{"formula": "Cs2Na3H5", "sg": "#12", "xc": "hybrid DFT (HSE06)", "Debye temperature from elastic constants [K]": 211.6}
{"formula": "Na2RhO2F", "sg": "#164", "xc": "SevenNet-0 (machine-learned potential)", "bulk modulus K [GPa]": 91}
{"formula": "Al3B2P3As2", "sg": "#160", "case": "biaxial ε_∥ = +1.5%, (0001) plane", "xc": "MACE-MPA-0 (machine-learned potential)", "wavenumber of the lowest-lying optical phonon at the Brillouin zone centre (negative if imaginary) [cm⁻¹]": 65.78}
{"formula": "LiBC4N4", "sg": "#215", "xc": "DFT-LDA", "remark": "doubtful: it includes the strain energy of another functional's geometry", "heat of formation [eV/atom]": 0.02}
{"formula": "Ca2WO5", "sg": "#15", "xc": "SOGGA", "CBM effective mass [m₀]": 0.98}
{"formula": "MnCo3Ni", "sg": "#8", "xc": "DFT (PBEsol)", "remark": "doubtful: the run may have ended in a false, metastable or unconverged electronic or spin state", "G_VRH [GPa]": 125.5, "isotropic Young's modulus in the Voigt–Reuss–Hill (VRH) scheme [GPa]": 320.6, "Γ-point frequency of the computational cell's topmost phonon branch [cm⁻¹]": 294.7}
{"formula": "Ta2Ti2GeSi", "sg": "P4mm", "xc": "DFT (PBEsol)", "wavenumber of the lowest-lying optical phonon at the Brillouin zone centre (negative if imaginary) [cm⁻¹]": 83.65, "phonon resistivity ρ_ph perpendicular to c at T = 300 K [uOhm cm]": 14.05, "c-axis resistivity due to electron-phonon scattering at 300 K [uOhm cm]": 41.63, "electron-phonon interaction constant lambda": 0.277, "electronic MFP λ_e (T = 300 K) [nm]": 7.520}
{"formula": "TaWS3Te", "sg": "#156", "case": "+3% uniaxial deformation along [1-100], cell otherwise fixed", "xc": "DFT-LDA", "density of electronic states g(E) within roughly 0.2 eV on either side of the Fermi level [states/eV per atom]": 0.444}